* gas-phase reaction TiEt(NMe2)3 → TiH(NMe2)3 + C2H4: transition-state theory on CCSD(T)//PBE0-D3(BJ) (remark: not checked against measurements) log10 of the first-order rate coefficient at the high-pressure limit, in s⁻¹, at 200 °C -4.6, log10 of the first-order rate coefficient at the high-pressure limit, in s⁻¹, at 300 °C -1.6, log10 of the first-order rate coefficient at the high-pressure limit, in s⁻¹, at 400 °C 0.6
* gas-phase reaction Ag(OtBu) → Ag(OH) + Me2C=CH2: transition-state theory on ωB97M-V (remark: not checked against measurements; the program warned about an electronic state) log10 of the first-order rate coefficient at the high-pressure limit, in s⁻¹, at 200 °C -11.5, log10 of the first-order rate coefficient at the high-pressure limit, in s⁻¹, at 300 °C -7.1, log10 of the first-order rate coefficient at the high-pressure limit, in s⁻¹, at 400 °C -4.0
* the gas-phase reaction BH2F → BH + HF: transition-state theory on ωB97M-V//PBE0-D3(BJ) (remark: not checked against measurements; the saddle lies below the separated products) log10 of the first-order rate coefficient at the high-pressure limit, in s⁻¹, at 200 °C -38.6, log10 of the first-order rate coefficient at the high-pressure limit, in s⁻¹, at 300 °C -29.3, log10 of the first-order rate coefficient at the high-pressure limit, in s⁻¹, at 400 °C -22.8
* gas-phase reaction InMe2(NiPr2) → InHMe2 + iPrN=CMe2: transition-state theory on CCSD(T)//PBE0-D3(BJ) (remark: not checked against measurements) log10 of the first-order rate coefficient at the high-pressure limit, in s⁻¹, at 200 °C -0.9, log10 of the first-order rate coefficient at the high-pressure limit, in s⁻¹, at 300 °C 1.6, log10 of the first-order rate coefficient at the high-pressure limit, in s⁻¹, at 400 °C 3.4
* the gas-phase reaction SeHEt → SeH2 + C2H4: transition-state theory on CCSD(T)//PBE0-D3(BJ) (remark: not checked against measurements) log10 of the first-order rate coefficient at the high-pressure limit, in s⁻¹, at 200 °C -15.0, log10 of the first-order rate coefficient at the high-pressure limit, in s⁻¹, at 300 °C -10.1, log10 of the first-order rate coefficient at the high-pressure limit, in s⁻¹, at 400 °C -6.6
* the gas-phase reaction Nb(NtBu)(NMe2)3 → Nb(NtBu)H(NMe2)2 + MeN=CH2: transition-state theory on CCSD(T)//PBE0-D3(BJ) (remark: not checked against measurements; the saddle lies below the separated products) log10 of the first-order rate coefficient at the high-pressure limit, in s⁻¹, at 200 °C -6.1, log10 of the first-order rate coefficient at the high-pressure limit, in s⁻¹, at 300 °C -2.7, log10 of the first-order rate coefficient at the high-pressure limit, in s⁻¹, at 400 °C -0.2
* gas-phase reaction Bi(OEt)3 → Bi(OH)(OEt)2 + C2H4: transition-state theory on r2SCAN-D4//PBE0-D3(BJ) (remark: not checked against measurements) log10 of the first-order rate coefficient at the high-pressure limit, in s⁻¹, at 200 °C -12.3, log10 of the first-order rate coefficient at the high-pressure limit, in s⁻¹, at 300 °C -7.7, log10 of the first-order rate coefficient at the high-pressure limit, in s⁻¹, at 400 °C -4.5
* gas-phase reaction ZnCl(NEtMe) → ZnHCl + MeN=CHMe: transition-state theory on CCSD(T)//PBE0-D3(BJ) (remark: not checked against measurements) log10 of the first-order rate coefficient at the high-pressure limit, in s⁻¹, at 200 °C -5.7, log10 of the first-order rate coefficient at the high-pressure limit, in s⁻¹, at 300 °C -2.4, log10 of the first-order rate coefficient at the high-pressure limit, in s⁻¹, at 400 °C 0.0
* gas-phase reaction HfCl3(OtBu) → HfCl3(OH) + Me2C=CH2: transition-state theory on CCSD(T)//PBE0-D3(BJ) (remark: not checked against measurements) log10 of the first-order rate coefficient at the high-pressure limit, in s⁻¹, at 200 °C -10.1, log10 of the first-order rate coefficient at the high-pressure limit, in s⁻¹, at 300 °C -5.8, log10 of the first-order rate coefficient at the high-pressure limit, in s⁻¹, at 400 °C -2.8
* gas-phase reaction Se(NEtMe)2 → SeH(NEtMe) + MeN=CHMe: transition-state theory on ωB97M-V//PBE0-D3(BJ) (remark: not checked against measurements) log10 of the first-order rate coefficient at the high-pressure limit, in s⁻¹, at 200 °C -9.4, log10 of the first-order rate coefficient at the high-pressure limit, in s⁻¹, at 300 °C -5.4, log10 of the first-order rate coefficient at the high-pressure limit, in s⁻¹, at 400 °C -2.5
* the gas-phase reaction Al(NEtMe)3 → Al(NHMe)(NEtMe)2 + C2H4: transition-state theory on PBE0-D3(BJ) (remark: not checked against measurements) log10 of the first-order rate coefficient at the high-pressure limit, in s⁻¹, at 200 °C -17.4, log10 of the first-order rate coefficient at the high-pressure limit, in s⁻¹, at 300 °C -12.0, log10 of the first-order rate coefficient at the high-pressure limit, in s⁻¹, at 400 °C -8.2
* the gas-phase reaction ZnH(OMe) → Zn + MeOH: transition-state theory on r2SCAN-D4//PBE0-D3(BJ) (remark: not checked against measurements) log10 of the first-order rate coefficient at the high-pressure limit, in s⁻¹, at 200 °C -13.0, log10 of the first-order rate coefficient at the high-pressure limit, in s⁻¹, at 300 °C -8.2, log10 of the first-order rate coefficient at the high-pressure limit, in s⁻¹, at 400 °C -4.9
* gas-phase reaction GeH3(SiH3) → GeH2 + SiH4: transition-state theory on ωB97M(2)//PBE0-D3(BJ) (remark: not checked against measurements; the saddle lies below the separated products) log10 of the first-order rate coefficient at the high-pressure limit, in s⁻¹, at 200 °C -4.0, log10 of the first-order rate coefficient at the high-pressure limit, in s⁻¹, at 300 °C -0.9, log10 of the first-order rate coefficient at the high-pressure limit, in s⁻¹, at 400 °C 1.3
* gas-phase reaction BiH2(OEt) → BiH2(OH) + C2H4: transition-state theory on r2SCAN-D4//PBE0-D3(BJ) (remark: not checked against measurements) log10 of the first-order rate coefficient at the high-pressure limit, in s⁻¹, at 200 °C -11.3, log10 of the first-order rate coefficient at the high-pressure limit, in s⁻¹, at 300 °C -6.9, log10 of the first-order rate coefficient at the high-pressure limit, in s⁻¹, at 400 °C -3.8
* gas-phase reaction BiH2(NEt2) → BiH3 + EtN=CHMe: transition-state theory on ωB97M-V//PBE0-D3(BJ) (remark: not checked against measurements) log10 of the first-order rate coefficient at the high-pressure limit, in s⁻¹, at 200 °C -14.0, log10 of the first-order rate coefficient at the high-pressure limit, in s⁻¹, at 300 °C -9.1, log10 of the first-order rate coefficient at the high-pressure limit, in s⁻¹, at 400 °C -5.7
* the gas-phase reaction Se(OtBu)2 → Se(OH)(OtBu) + Me2C=CH2: transition-state theory on ωB97M(2)//PBE0-D3(BJ) (remark: not checked against measurements) log10 of the first-order rate coefficient at the high-pressure limit, in s⁻¹, at 200 °C -10.7, log10 of the first-order rate coefficient at the high-pressure limit, in s⁻¹, at 300 °C -6.3, log10 of the first-order rate coefficient at the high-pressure limit, in s⁻¹, at 400 °C -3.2
* gas-phase reaction W(NtBu)2(NMe2)2 → W(NtBu)2H(NMe2) + MeN=CH2: transition-state theory on PBE0-D3(BJ) (remark: not checked against measurements) log10 of the first-order rate coefficient at the high-pressure limit, in s⁻¹, at 200 °C -11.6, log10 of the first-order rate coefficient at the high-pressure limit, in s⁻¹, at 300 °C -7.4, log10 of the first-order rate coefficient at the high-pressure limit, in s⁻¹, at 400 °C -4.4
* gas-phase reaction SiH2(NMe2)2 → SiH3(NMe2) + MeN=CH2: transition-state theory on PBE0-D3(BJ) (remark: not checked against measurements) log10 of the first-order rate coefficient at the high-pressure limit, in s⁻¹, at 200 °C -18.6, log10 of the first-order rate coefficient at the high-pressure limit, in s⁻¹, at 300 °C -13.1, log10 of the first-order rate coefficient at the high-pressure limit, in s⁻¹, at 400 °C -9.2
* gas-phase reaction Sc(OiPr)3 → Sc(OH)(OiPr)2 + propene: transition-state theory on CCSD(T)//PBE0-D3(BJ) (remark: not checked against measurements) log10 of the first-order rate coefficient at the high-pressure limit, in s⁻¹, at 200 °C -18.2, log10 of the first-order rate coefficient at the high-pressure limit, in s⁻¹, at 300 °C -12.7, log10 of the first-order rate coefficient at the high-pressure limit, in s⁻¹, at 400 °C -8.8
* the gas-phase reaction SiH3(NSi2H6) → SiH2 + disilazane, NSi2H6: disilylamido: transition-state theory on r2SCAN-D4//PBE0-D3(BJ) (remark: not checked against measurements; the saddle lies below the separated products) log10 of the first-order rate coefficient at the high-pressure limit, in s⁻¹, at 200 °C -17.5, log10 of the first-order rate coefficient at the high-pressure limit, in s⁻¹, at 300 °C -12.0, log10 of the first-order rate coefficient at the high-pressure limit, in s⁻¹, at 400 °C -8.1
* the gas-phase reaction Sn(NEtMe)2 → Sn(NHMe)(NEtMe) + C2H4: transition-state theory on PBE0-D3(BJ) (remark: not checked against measurements) log10 of the first-order rate coefficient at the high-pressure limit, in s⁻¹, at 200 °C -15.3, log10 of the first-order rate coefficient at the high-pressure limit, in s⁻¹, at 300 °C -10.2, log10 of the first-order rate coefficient at the high-pressure limit, in s⁻¹, at 400 °C -6.6
* the gas-phase reaction SiH2Br2 → SiBr2 + H2: transition-state theory on CCSD(T)//PBE0-D3(BJ) (remark: not checked against measurements) log10 of the first-order rate coefficient at the high-pressure limit, in s⁻¹, at 200 °C -18.8, log10 of the first-order rate coefficient at the high-pressure limit, in s⁻¹, at 300 °C -13.1, log10 of the first-order rate coefficient at the high-pressure limit, in s⁻¹, at 400 °C -9.1
* gas-phase reaction Ge(iBu)4 → GeH(iBu)3 + Me2C=CH2: transition-state theory on PBE0-D3(BJ) (remark: not checked against measurements) log10 of the first-order rate coefficient at the high-pressure limit, in s⁻¹, at 200 °C -24.1, log10 of the first-order rate coefficient at the high-pressure limit, in s⁻¹, at 300 °C -17.4, log10 of the first-order rate coefficient at the high-pressure limit, in s⁻¹, at 400 °C -12.7
* gas-phase reaction SnH3(OEt) → SnH2 + EtOH: transition-state theory on ωB97M-V//PBE0-D3(BJ) (remark: not checked against measurements) log10 of the first-order rate coefficient at the high-pressure limit, in s⁻¹, at 200 °C -8.8, log10 of the first-order rate coefficient at the high-pressure limit, in s⁻¹, at 300 °C -4.8, log10 of the first-order rate coefficient at the high-pressure limit, in s⁻¹, at 400 °C -2.1